Calculations on C12H10P2Te2 (space group P1) (at 4 GPa) with DFT (LDA) (remark: doubtful: the gap is so narrow that the bands may be inverted) yield a reciprocal of the direction-averaged inverse hole effective mass of 0.767 m0.
Calculations on strontium trisulfide (space group Aea2, No. 41) ((001) in-plane biaxial strain of -2.4%) with GLLB-SC yield a reciprocal of the direction-averaged inverse hole effective mass of 0.907 m0.
With GFN1-xTB (tight binding), we obtain for 87R-silicon carbide ((0001) in-plane biaxial strain of +2.4%) (remark: doubtful: the result may have an error that comes from the set-up or the analysis) a reciprocal of the direction-averaged inverse hole effective mass of 0.895 m0. Experimentally, unstrained SiC (α, hexagonal, P63mc) has a hole mass of 1 m_e.
Calculations on ilmenite-type LN with mBEEF yield a reciprocal of the direction-averaged inverse hole effective mass of 1.835 m0.
Calculations on Ba2SOCl2 (space group C2, No. 5) (keeping the Ca2SOCl2 lattice) with DFT (LDA) (remark: doubtful) yield a reciprocal of the direction-averaged inverse hole effective mass of 1.495 m0.
With r2SCAN+D3(BJ)-ATM, we obtain for SnTi2Ca2O8 (space group C2/m, No. 12) (+3% [001] uniaxial strain) (remark: doubtful) a reciprocal of the direction-averaged inverse hole effective mass of 2.650 m0.
With DFT-r2SCAN, we obtain for Bi2SiN2O2 (space group P-3m1, No. 164) (keeping the Bi2CN2O2 lattice) a reciprocal of the direction-averaged inverse hole effective mass of 0.996 m0 and an optical transition energy (median) of 4.727 eV.
With r2SCAN+rVV10, we obtain for MgGe3S2Se2 (space group R-3m, No. 166) a reciprocal of the direction-averaged inverse hole effective mass of 0.160 m0.